Q: What does DFT-r2SCAN give for CaScZrIr2 (I-4m2)?
A: The Fermi-level density of states g(E_F) in the presence of SOC is 0.54 per eV per atom and the atomisation energy per atom including spin-orbit effects is 5.66 eV/atom.

Task: estimate the DFT-r2SCAN result for Ag2Au6Sn (C2/m, no. 12).
Answer: Fermi-level density of states g(E_F) in the presence of SOC 0.24 per eV per atom